We ran r²SCAN-D4//ωB97X-D3(BJ) on the gas-phase dissociative ionization e⁻ + MoCp2(OH)2 → MoCp2(OH) + OH⁺ + 2 e⁻ (remark: not checked against measurements) and found that its thermochemical threshold energy at 0 K is 16.04 eV. When dissociative electron attachment to gas-phase AsOBr2 yielding Br⁻ and AsOBr is calculated with r²SCAN-D4//ωB97X-D3(BJ) (remark: not checked against measurements), the thermochemical threshold energy at 0 K is -2.22 eV. When the reaction IrCl2(OH)(g) + e⁻ → IrCl2⁺(g) + OH(g) + 2e⁻ is calculated with B2GP-PLYP-D3(BJ)//ωB97X-D3(BJ) (remark: not checked against measurements; a ground state's spin is unsure), the thermochemical threshold energy at 0 K is 12.58 eV. We ran PBE0-D3(BJ)//ωB97X-D3(BJ) on the gas-phase ion-pair formation e⁻ + AsN → As⁻ + N⁺ + e⁻ (parent molecule: arsenic mononitride) (remark: not checked against measurements) and found that its thermochemical threshold energy at 0 K is 18.43 eV. When the gas-phase dissociative ionization e⁻ + Mo(NH2)2 → Mo(NH2)⁺ + NH2 + 2 e⁻ is calculated with ωB97M-V//ωB97X-D3(BJ) (remark: not checked against measurements), the thermochemical threshold energy at 0 K is 10.34 eV. We ran r²SCAN-D4//ωB97X-D3(BJ) on the gas-phase dissociative ionization e⁻ + InH2(NMe3) → InH2 + NMe3⁺ + 2 e⁻ (remark: not checked against measurements) and found that its thermochemical threshold energy at 0 K is 8.26 eV. We ran ωB97M-V//ωB97X-D3(BJ) on the gas-phase dissociative ionization e⁻ + GaH3(PMe3) → GaH2(PMe3) + H⁺ + 2 e⁻ (remark: not checked against measurements) and found that its thermochemical threshold energy at 0 K is 16.91 eV. When the gas-phase dissociative ionization e⁻ + IrH2F2 → IrHF2 + H⁺ + 2 e⁻ is calculated with PBE0-D3(BJ)//ωB97X-D3(BJ) (remark: not checked against measurements), the thermochemical threshold energy at 0 K is 16.13 eV. When the gas-phase dissociative electron attachment e⁻ + TiF4(PMe3) → TiF3(PMe3) + F⁻ is calculated with ωB97M-V//ωB97X-D3(BJ) (remark: not checked against measurements), the thermochemical threshold energy at 0 K is 1.85 eV. We ran r²SCAN-D4//ωB97X-D3(BJ) on the gas-phase dissociative electron attachment e⁻ + ZrCl(OMe) → Zr(OMe) + Cl⁻ (remark: not checked against measurements; a ground state's spin is unsure) and found that its thermochemical threshold energy at 0 K is 1.81 eV. We ran r²SCAN-D4//ωB97X-D3(BJ) on the gas-phase dissociative electron attachment e⁻ + IrCp(C2H4)(CO) → Ir(C2H4)(CO) + Cp⁻ (remark: not checked against measurements) and found that its thermochemical threshold energy at 0 K is 2.37 eV. When the gas-phase dissociative electron attachment e⁻ + BMe3(AsH3) → BMe2(AsH3) + CH3⁻ is calculated with CCSD(T)//ωB97X-D3(BJ) (remark: not checked against measurements), the thermochemical threshold energy at 0 K is 3.93 eV. When the gas-phase ion-pair formation e⁻ + AsHCl2 → AsCl2⁺ + H⁻ + e⁻ is calculated with ωB97M-V//ωB97X-D3(BJ) (remark: not checked against measurements), the thermochemical threshold energy at 0 K is 10.58 eV. We ran r²SCAN-D4//ωB97X-D3(BJ) on the gas-phase ion-pair formation e⁻ + AsO2H → AsO2⁺ + H⁻ + e⁻ (remark: not checked against measurements) and found that its thermochemical threshold energy at 0 K is 12.47 eV. When the gas-phase dissociative electron attachment e⁻ + SiHClBr → SiHCl + Br⁻ is calculated with CCSD(T)//ωB97X-D3(BJ) (remark: not checked against measurements), the thermochemical threshold energy at 0 K is -0.68 eV. When the gas-phase ion-pair formation e⁻ + Hf(NMe2)2(NEtMe) → Hf(NMe2)2⁻ + NEtMe⁺ (rearranged) + e⁻ is calculated with PBE0-D3(BJ)//ωB97X-D3(BJ) (remark: not checked against measurements), the thermochemical threshold energy at 0 K is 8.92 eV. We ran r²SCAN-D4//ωB97X-D3(BJ) on the gas-phase dissociative electron attachment e⁻ + CrS → Cr + S⁻ (remark: not checked against measurements) and found that its thermochemical threshold energy at 0 K is 1.21 eV. We ran r²SCAN-D4//ωB97X-D3(BJ) on the gas-phase ion-pair formation e⁻ + SeCl(NEtMe) → Se(NEtMe)⁺ + Cl⁻ + e⁻ (remark: not checked against measurements) and found that its thermochemical threshold energy at 0 K is 6.62 eV. We ran ωB97M-V//ωB97X-D3(BJ) on the gas-phase dissociative ionization e⁻ + CF3CF=CH2 → CF3CFCH⁺ (rearranged) + H + 2 e⁻ (parent molecule: 2,3,3,3-tetrafluoropropene) and found that its thermochemical threshold energy at 0 K is 12.66 eV. When the gas-phase dissociative ionization e⁻ + 2-C5F8 → CF3CCCF2 + CF3⁺ + 2 e⁻ (parent molecule: octafluoro-2-pentyne) is calculated with B2GP-PLYP-D3(BJ)//ωB97X-D3(BJ) (remark: this method's mean absolute error is over its lab check's limit), the thermochemical threshold energy at 0 K is 12.63 eV. We ran r²SCAN-D4//ωB97X-D3(BJ) on the gas-phase dissociative electron attachment e⁻ + NbF4(NHMe) → NbF4⁻ + NHMe (remark: not checked against measurements) and found that its thermochemical threshold energy at 0 K is 1.98 eV. We ran B2GP-PLYP-D3(BJ)//ωB97X-D3(BJ) on gas-phase dissociative attachment (e + CF3CF=CHF → F + CF3CFCH⁻) (parent molecule: (Z)-1,2,3,3,3-pentafluoropropene) (remark: not checked against measurements) and found that its thermochemical threshold energy at 0 K is 2.92 eV. When the fragmentation of an isolated Co(CO)(NO)(PH3) molecule into Co(NO)(PH3)⁻ and CO upon electron attachment is calculated with CCSD(T)//ωB97X-D3(BJ) (remark: not checked against measurements; some of this molecule's thresholds have a large triples correction), the thermochemical threshold energy at 0 K is 1.18 eV. When the gas-phase electron-impact dissociative ionization ZrF + e⁻ → F⁺ + Zr + 2e⁻ is calculated with r²SCAN-D4//ωB97X-D3(BJ) (remark: not checked against measurements; a ground state's spin is unsure; an atom's spin-orbit lowering may be too small), the thermochemical threshold energy at 0 K is 24.02 eV. We ran B2GP-PLYP-D3(BJ)//ωB97X-D3(BJ) on the gas-phase dissociative ionization e⁻ + styrene → Ph + C2H3⁺ + 2 e⁻ (remark: this method's mean absolute error is over its lab check's limit) and found that its thermochemical threshold energy at 0 K is 13.53 eV. When dissociative electron capture by gaseous LaO(OH) to give La(OH)⁻ and atomic oxygen is calculated with CCSD(T)//ωB97X-D3(BJ) (remark: not checked against measurements), the thermochemical threshold energy at 0 K is 6.67 eV. We ran CCSD(T)//ωB97X-D3(BJ) on the gas-phase electron-impact dissociative ionization e + AsFCl2 → AsCl2⁺ + F + 2e (remark: not checked against measurements) and found that its thermochemical threshold energy at 0 K is 13.17 eV. We ran ωB97M-V//ωB97X-D3(BJ) on the gas-phase ion-pair formation e⁻ + ZnCl(StBu) → Zn(StBu)⁺ + Cl⁻ + e⁻ (remark: not checked against measurements) and found that its thermochemical threshold energy at 0 K is 8.44 eV. We ran PBE0-D3(BJ)//ωB97X-D3(BJ) on the gas-phase DEA channel SiF3(OAc) + e⁻ → SiF3 + OAc⁻ (remark: not checked against measurements) and found that its thermochemical threshold energy at 0 K is 2.05 eV. We ran B2GP-PLYP-D3(BJ)//ωB97X-D3(BJ) on the gas-phase electron-impact dissociative ionization e + InF(NH2)2 → In(NH2)2⁺ + F + 2e (remark: not checked against measurements) and found that its thermochemical threshold energy at 0 K is 11.51 eV. We ran PBE0-D3(BJ)//ωB97X-D3(BJ) on the gas-phase ion-pair formation e⁻ + GeHI → GeH⁺ + I⁻ + e⁻ (remark: not checked against measurements) and found that its thermochemical threshold energy at 0 K is 7.75 eV. When the gas-phase ion-pair formation e⁻ + HfF(NH3) → Hf(NH3)⁺ + F⁻ + e⁻ is calculated with r²SCAN-D4//ωB97X-D3(BJ) (remark: not checked against measurements), the thermochemical threshold energy at 0 K is 9.17 eV.